[LDA] HgBe3S2Se2 [Pmm2]: calculated VBM–CBM gap = 1.38 eV